Calculated properties

We ran SevenNet-l3i5 (machine-learned potential) on Ir2InO6 (space group P-31m) (remark: doubtful: the cell is unstable against strain in DFT) and found that its shear modulus (Hill average) is 39.40 GPa, its Young's modulus (Hill average) is 107.4 GPa, its elastic constant C11 is 219.3 GPa, its elastic constant C12 is 134.7 GPa, its elastic constant C13 is 102.4 GPa and its elastic constant C33 is 130.4 GPa.

We ran PET-MAD-S 1.6 (machine-learned potential) on NbCu2 (space group P6_3/mmc) and found that its shear modulus (Hill average) is 74.13 GPa, its Young's modulus (Hill average) is 196.5 GPa, its elastic constant C11 is 288.2 GPa, its elastic constant C12 is 143.2 GPa, its elastic constant C13 is 131.5 GPa and its elastic constant C33 is 297.6 GPa.

We ran MACE-MPA-0 (machine-learned potential) on Ba3Ru2O7 (space group I4/mmm) and found that its shear modulus (Hill average) is 46.89 GPa, its Young's modulus (Hill average) is 123.4 GPa, its elastic constant C11 is 157.3 GPa, its elastic constant C12 is 79.92 GPa, its elastic constant C13 is 87.07 GPa and its elastic constant C33 is 186.7 GPa.

When W5As4 (space group I4/m) is calculated with PET-MAD-S 1.6 (machine-learned potential), the shear modulus (Hill average) is 86.70 GPa, the Young's modulus (Hill average) is 222.1 GPa, the elastic constant C11 is 269.6 GPa, the elastic constant C12 is 132.3 GPa, the elastic constant C13 is 110.2 GPa and the elastic constant C33 is 274.2 GPa.